Computed values

compound  case  method  remark  result
one Pt atom on free-standing pristine monolayer WSe$_2$ in the 1H phase, under 4% biaxial tension  -  RPBE on r2SCAN+rVV10 geometries  not checked against measurements; the top is a crossing of two electronic states; a trap on the path costs more to leave; assumes that the spin changes freely  ΔE‡ for passage through the sheet, relative to the landing site 1.42 eV
amorphous ternary oxide containing gallium and zinc in a mole ratio of 1 to 5  Ga atom (neighbours O at 1.82, 1.83, 1.90 and 1.92 Å; nearest metal Zn at 2.81 Å), defect-free, quenched sample 5  DFT (r2SCAN)  not checked against measurements; a learned potential made the glass  initial-state Ga 1s core-level binding energy shift relative to the Ga average in the defect-free film 0.15 eV